{"compound": "HfTi₂SnO₈", "space_group": "P3m1", "method": "HSE06 hybrid DFT", "remark": "doubtful: it includes the strain energy of another functional's geometry", "enthalpy of mixing ΔH_mix from the P3m1 end members HfTi₃O₈ and HfSn₃O₈ [meV/atom]": -12.66}